Task: estimate the DFT-r2SCAN result for GeTiO4 in Pmmm.
Answer: mean electron effective mass 0.66 electron masses

Task: estimate the DFT-r2SCAN result for BiI2Br in P1.
Answer: mean electron effective mass 0.66 electron masses

Q: What does vdW-DF-cx give for NaZnCdInS4 in Cm?
A: The mean electron effective mass is 0.18 electron masses.

Q: What does r2SCAN+rVV10 give for a sheet of At2Br in C2 (4 layers)?
A: The mean electron effective mass is 0.55 electron masses.

Task: estimate the DFT-PBEsol result for Bi4Ca4SrBa3S2 in Amm2.
Answer: mean electron effective mass 0.17 electron masses

Task: estimate the DFT-r2SCAN result for Al2CaTe4 in I422.
Answer: mean electron effective mass 0.30 electron masses

Q: What does DFT-r2SCAN give for Ga5As4Sb in I-4m2?
A: The mean electron effective mass is 0.04 electron masses.

Q: What does DFT-PBEsol give for RbAlO2 (rubidium aluminate) in I-42d?
A: The mean electron effective mass is 0.37 electron masses.